Computed values

DFT-PBEsol run on α-cristobalite SiO2(101) with 4.9 single silanols per nm², band of the Si-O stretch of OH bonded to Si (mixed with the bend of OH bonded to Si; motion of the slab's own bonds; the higher in wavenumber of 2 such; 2 modes per cell) at the reacting site after the step O-Ru(C5H5)* + H2O + H2O → O-Ru(OH)* + CpH + H2O (earlier: RuCp2 binds at O-H and loses Cp as CpH), 1.6 nm² cell (remark: not checked against measurements; the product may have lower forms) finished: infrared intensity per cell for polarization perpendicular to the surface = 70 km/mol
DFT-r2SCAN run on rutile GeO2 in P42/mnm, Fe on Ge's site, in its lowest form at each charge (remark: the supercell may bias an open shell's anisotropy; not checked against measurements) finished: P_min (q = 0), lowest principal value of the elastic dipole tensor Pij (P > 0 for expansion) = -2.5 eV, middle principal value of the elastic dipole tensor Pij at q = 0 (positive = expands the crystal) = -2.5 eV, P1 in the 0 charge state (elastic dipole principal values ordered P1 ≥ P2 ≥ P3, positive for dilatation of the crystal) = -0.7 eV
DFT-HSE06 run on wurtzite gallium nitride in No. 186, Mn_Ga-F_N, charge +2, spin 2, about Cs symmetry, nucleus: N with 1 Mn at 1.92 Å and 3 Ga at 1.97 to 1.98 Å, 1.92 Å from the atom with the most spin finished: p-orbital spin population in the atom's PAW sphere = -0.072 electrons
r2SCAN ΔSCF on r2SCAN+rVV10 geometries run on bare (11-20) face of 4H-SiC, Br atom (bonded to Si of the surface) of reacted HBr (split into Br (on Si) and H (on C)), adsorbate coverage of 0.93 per nm² (remark: its lab check passed, but had no case like this; other products may be lower) finished: Br 3d5/2 core-level binding energy (CLBE, from the surface's pre-adsorption vacuum level, aligned to one measured peak) = 74.16 eV
rev-vdW-DF2 run on O adatom on the Mo(321) surface with an initial O areal density of 18.9 nm⁻², slab area 1.11 × 10⁻¹⁴ cm² per cell (remark: the surface itself rearranges; the layer rearranges into a higher form than its reference, and a lower one may exist; an adsorbed state may be short-lived; the layer has a lower arrangement that the search missed; may include a further rebuilding of the surface) finished: shortest O–Mo bond length between adsorbate and surface = 1.99 Å
rev-vdW-DF2//r2SCAN+rVV10 run on TiF4/monoclinic HfO2(-111) adsorption system, bare surface, intact molecule, surface coverage 0.76 nm^-2 (remark: not checked against measurements) finished: energy of adsorption, negative when adsorption is favorable = -2.40 eV
r2SCAN + harmonic transition-state theory run on titanium disilicide in No. 63, I interstitial migration, in its stable configuration I displaces Si and occupies its site, along [001], where diffusion is fastest, I2 pressure of 1 bar, dilute limit assumed, compound formation neglected (remark: not checked against measurements; the lowest interstitial has a host atom off its site, which may take a high barrier to reach; the small cell strains the interstitial, raising its energy; the small cell strains the saddle, raising its energy; a lower path may have been missed; reaching this path from the most stable site may cost more) finished: log10 permeability in atoms/(m·s) at 100 °C = -133.0, log10 permeability in atoms/(m·s) at 400 °C = -66.2, log10 permeability in atoms/(m·s) at 800 °C = -35.2
DFT-HSE06 run on Mg_B–V_N complex in free-standing monolayer h-BN (remark: depends on the cell's size; not checked against measurements) finished: pair binding energy for neutral pair from neutral constituents (energy released on pairing) = 5.98 eV
r2SCAN on HSE06 geometries run on MgO in Fm-3m, Li on Mg's site next to Na on Mg's site, charge 0, spin 1, about C2v symmetry (remark: HSE06, which gave the structure, may spread the hole too far) finished: N↑ − N↓ summed over all Li atoms = 0.00 electrons, N↑ − N↓ summed over all Mg atoms = -0.04 electrons, N↑ − N↓ summed over all Na atoms = 0.00 electrons, N↑ − N↓ summed over all O atoms = 2.04 electrons
DFT-HSE06 run on rutile tin dioxide, Zn_Sn-Al_Sn, charge -2, spin 1/2, about Cs symmetry, nucleus: Al with 6 O at 1.88 to 2.01 Å, part of the defect, 2.01 Å from the atom with the most spin finished: ²⁷Al CQ = -2.32 MHz, η = 0.84, spin density integrated over the atom's Voronoi cell = -0.007 electrons, local s-channel spin population (PAW-sphere projection) = -0.002 electrons, p-orbital spin population in the atom's PAW sphere = -0.004 electrons, d-orbital spin population in the atom's PAW sphere = -0.002 electrons
PBEsol ΔSCF on r2SCAN+rVV10 geometries run on bare Ir(111), C atom (in C9H15Pt; bonded to H, 2 C and Pt, and to Ir of the surface; one of 2 alike) of the adsorbed product of the step Pt(MeCp)Me3 → C9H15Pt* + H* (Pt(MeCp)Me3 dissociates at a C-H bond of the ring's methyl), coverage 0.98 per nm² (remark: not checked against measurements; the product may have lower forms) finished: core-level C 1s binding-energy shift (relative to C bonded to H, 2 C and Pt in gaseous Pt(MeCp)Me3, C-C 1.43 Å, C-Pt 2.33 Å, after adding the adsorbate-free surface's work function) = 0.26 eV
r2SCAN+rVV10 run on pristine Ru(0001), surface Ru atom (bonded to 9 Ru, and to 2 C and Ni of the adsorbate; 0.1 Å above the adsorbate-free surface's top heavy atom) beside intact adsorbed NiCp2, adsorbate coverage of 0.99 per nm² (remark: partly dissociated, with a bond stretched by over 18%) finished: shortest Ru-Ru bond distance = 2.63 Å, Ru-Ru bond length (max) = 2.86 Å, closest Ru–C contact distance to the adsorbate = 2.33 Å, d_max(Ru–C) to the adsorbate = 2.35 Å, surface–adsorbate Ru–Ni bond length = 2.68 Å
HSE06 + one-dimensional multiphonon theory run on diamond cubic silicon in No. 227, Cr_i center, spin state with total moment 5 μB for defect charge +1 and 4 μB for defect charge 0 (remark: one charge would lose its carrier to a band; depends on the cell's size; such values missed their lab check badly, and real capture can be far faster) finished: electron-capture cross section of the +1 charge state at 450 K, direct multiphonon process = 2.9e-14 cm²
harmonic transition-state theory on RPBE//rev-vdW-DF2 run on SiClF2* → SiClF* + F* on Si-terminated ZrSi2(021) (c < a < b) finished: 200 °C forward rate constant, log10(k/s⁻¹) = -0.5, 300 °C forward rate constant, log10(k/s⁻¹) = 1.7, 400 °C forward rate constant, log10(k/s⁻¹) = 3.3, log10 of the reverse rate coefficient in s⁻¹ per surface site at 300 °C, for unit coverages of the reacting species = 0.9
DFT-r2SCAN run on iridium monosilicide in No. 62, MnP prototype, b < a < c setting, pure shear stress on (001) along [010], other strains free to relax finished: deformation energy (14% strain in shear) = 112.0 meV/atom, deformation energy (17.5% strain in shear) = 157.2 meV/atom
HSE06 on r2SCAN geometries run on amorphous In-Ga-O with In:Ga = 1:1, O atom (of those within 4 Å) whose 1s level changes most at an O vacancy holding one H (charge +1) (remark: such values missed their lab check; a learned potential made the glass; some sites aren't minima in HSE06; some sites include a lasting rearrangement of the glass) finished: mean absolute nuclear quadrupole coupling constant C_Q of oxygen-17 across the 4 sites bonded to 2 indium and 2 gallium neighbours = 2.71 MHz, mean absolute nuclear quadrupole coupling constant C_Q of oxygen-17 across the 3 sites bonded to 3 indium and 1 gallium neighbours = 2.69 MHz, ⟨abs(C_Q)⟩ of ¹⁷O over 4 sites bonded to 4 In = 2.41 MHz, mean absolute nuclear quadrupole coupling constant C_Q of oxygen-17 across the 3 sites bonded to 1 indium and 2 gallium neighbours = 4.74 MHz
PBEsol ΔSCF on r2SCAN+rVV10 geometries run on pristine W(110), surface W atom (bonded to 10 W, and to Cl and In of the adsorbate; 0.1 Å above the adsorbate-free surface's top heavy atom) beside reacted InCl3 (split into In (on W) and 3 × Cl (on W)), adsorbate coverage of 0.88 per nm² (remark: its lab check passed, but had no case like this; other products may be lower) finished: binding energy of the W 4f7/2 photoemission line (zero at the Fermi level, calibrated using one measured line) = 31.33 eV, ΔBE(W 4f7/2) vs. the substrate peak = -0.06 eV
DFT-r2SCAN run on S at the Σ5 symmetric tilt grain boundary on the (210) plane with [001] tilt axis in fcc Au, solute on the Au site 1.6 Å away from the interface plane, boundary area of 0.76 nm² per solute atom (remark: this method missed its lab check) finished: ΔE_seg (bulk Au substitutional reference, negative = exothermic segregation) = -0.56 eV
r2SCAN+rVV10//rev-vdW-DF2 run on CH on the Al/Co-terminated (110) surface of CoAl at an initial AlCl coverage of 4.4 nm⁻², slab area 0.91 × 10⁻¹⁴ cm² per cell (remark: the same calculation in rev-vdW-DF2 missed its lab check on clean surfaces; the slab's lower magnetic state isn't used) finished: ΔEf [CH4(g)/H2(g) reference] = 0.91 eV, coverage-induced change in adsorption energy from the clean surface (positive if weaker) = 0.02 eV
HSE06 ΔSCF on r2SCAN+rVV10 geometries run on pristine surface of amorphous Al2O3, P atom (bonded to 3 H, and to Al of the surface) of intact adsorbed PH3, adsorbate coverage of 0.90 per nm² (remark: its lab check passed, but had no case like this; one small patch, and a learned potential made the glass) finished: P 2p3/2 core-level binding energy (CLBE, from the surface's pre-adsorption vacuum level, aligned to one measured peak) = 138.02 eV
r2SCAN-D4/SMD//B3LYP-D4 run on scission of the Si-N bond of Si(OH)2F-NHSiH3 (a Si3N4 model cluster) by H2F3⁻ in aqueous solution, associative attack at 1 molar etchant, with 3 more water molecules included explicitly (remark: this method missed its lab check) finished: Gibbs free energy of the reactant complex relative to the separated reactants at 25 °C = -6.9 kJ mol⁻¹, ΔG‡(TS1) vs. separated reactants (Si–F formation + H transfer, 25 °C) = 36.2 kJ mol⁻¹, Gibbs free energy of the intermediate (adduct) relative to the separated reactants at 25 °C = -17.2 kJ mol⁻¹, ΔG_TS2 relative to the free reactants (Si-N breaking, T = 25 °C) = -15.2 kJ mol⁻¹, free energy of the product complex with respect to the isolated reactants at 25 °C = -51.2 kJ mol⁻¹
harmonic transition-state theory on RPBE//rev-vdW-DF2 run on reaction RhCl3* + Si* → RhCl2* + SiCl* on Si-terminated MnP-type RhSi(011) (axes b < a < c) precovered with 12.6 Si per nm², slab area 1.58 × 10⁻¹⁴ cm² per cell (remark: the surface itself rearranges; the layer rearranges into a higher form than its reference, and a lower one may exist; it may split as it lands; the barrier may be too high, as the path starts above the reactants' lowest state; the search may have missed a lower arrangement of the layer; may be too fast, as any rise to the separated fragments isn't counted; further bonds break past the saddle) finished: log10 of the forward rate constant in s⁻¹ at 200 °C, per site at unit coverages = -12.3, log10 of the forward rate constant in s⁻¹ at 300 °C, per site at unit coverages = -7.9, log10 of the forward rate constant in s⁻¹ at 400 °C, per site at unit coverages = -4.8
LDA + Kubo-Greenwood on PBEsol geometries run on CaSi2 in R-3m, antisite disorder, long-range order parameter 0.75, where 1 is ordered and 0 random, atoms at rest, averaged over directions (remark: not checked against measurements; the true value may be far higher, owing to localization; functionals differ widely on it; the lattice partly rebuilt itself on relaxing) finished: residual resistivity ρ0 = 556 uOhm cm
DFT-r2SCAN run on substitutional C on an O site with added H near the amorphous Al2O3/amorphous In3GaZn2O8 interface, a-Al2O3 side of interface 1, d = 0.3 Å (remark: one site in one model; one charge is only metastable; the glass itself may hold the carrier; the passivant doesn't stay bonded at the defect; includes a wider rearrangement of the stack; an unsure charge correction; its depth differs with its charge; the same calculation in HSE06 missed its lab check) finished: defect level (+5/+3) above EV of a-In3GaZn2O8 = 1.91 eV
r2SCAN+rVV10 run on methyl-terminated OSG (SiCOH) with Me/Si ≈ 0.33 (Si30C10O55H30 cell), reaction Si-O + CH3OH → Si-OCH3 + H-O of one molecule with one Si-O bond, one site selected for low final-state energy, d(Si–O) = 1.63 Å, ∠Si–O–Si = 151°, attacked Si with 3 O and 1 C neighbors, leaving O with 2 Si (remark: this method missed its lab check on reaction energies; the glass is a bond-switching model) finished: ΔrE relative to the infinitely separated molecule and glass, negative if exoergic = -0.80 eV
PBEsol ΔSCF on r2SCAN+rVV10 geometries run on clean h-La2O3(0001) surface, Cl atom (in Cl4Si2; bonded to Si, and to La of the surface; one of 2 alike) of reacted Si2Cl6 (split into Cl4Si2 (on La and O) and 2 × Cl (on La)), adsorbate coverage of 0.83 per nm² (remark: its lab check passed, but had no case like this; other products may be lower; a little less sure, as it converged slowly) finished: Cl 2p3/2 core-level binding energy (CLBE, from the surface's pre-adsorption vacuum level, aligned to one measured peak) = 204.19 eV
rev-vdW-DF2 run on adsorbed BCl3 on Rh(100) finished: shortest Cl–Rh bond length between adsorbate and surface = 2.46 Å, shortest B–Rh bond length between adsorbate and surface = 2.21 Å, longest Cl–B bond in the adsorbed species = 1.92 Å
binary-encounter-Bethe (BEB) theory on G0W0 levels//ωB97X-D3(BJ) run on gaseous OsCl, name: osmium monochloride (remark: not checked against measurements) finished: peak electron-impact TICS = 11.1 Å², energy of the electron-impact ionisation cross-section maximum = 64 eV
rev-vdW-DF2 run on the reaction SiH2I2* → SiH2I* + I* on Si-terminated CoSi2(111) precovered with 5.4 Co per nm², 1.12 nm² cell (remark: this method missed its lab check on clean surfaces' barriers; the saddle has no imaginary mode on a rigid slab; the barrier may be too low, as DFT didn't follow the whole path; an earlier saddle may be higher; it binds differently on the clean surface) finished: coverage-induced shift of the transition-state energy from its clean-surface value, both relative to the gas phase = -2.51 eV
HSE06 on r2SCAN geometries run on amorphous In-Ga-O with In:Ga = 1:2, O atom (bonded to 3 In; 3.39 Å from the defect) at interstitial H (charge +1; as a hydroxyl; nearest metals Ga at 2.3 Å, In at 2.7 Å, Ga at 3.1 Å, In at 3.3 Å and Ga at 3.3 Å) (remark: such values missed their lab check; a learned potential made the glass) finished: ¹⁷O QCC (C_Q) = 4.69 MHz
rev-vdW-DF2 with HSE06 band edges run on ordered Mg0.125Zn0.875Se in No. 216, Zr_Zn center, ordered alloy, 4b site with 4 Se nearest neighbors at an average distance of 2.47 Å, chemical potentials set to those of the pure elements (remark: not checked against measurements) finished: formation energy (EF = Eg/2) = 0.10 eV, preferred defect charge q with the electron chemical potential at mid-gap = 2 e
binary-encounter-Bethe (BEB) theory on G0W0 levels//ωB97X-D3(BJ) run on gaseous TeH(OMe), name: hydrido(methoxo)tellurium (remark: not checked against measurements) finished: total ionisation cross section σ_ion for 10 eV electrons = 0.435 Å², total ionisation cross section σ_ion for 12 eV electrons = 1.13 Å², total ionisation cross section σ_ion for 15 eV electrons = 2.47 Å², total ionisation cross section σ_ion for 20 eV electrons = 4.77 Å², total ionisation cross section σ_ion for 30 eV electrons = 7.90 Å², total ionisation cross section σ_ion for 50 eV electrons = 10.2 Å²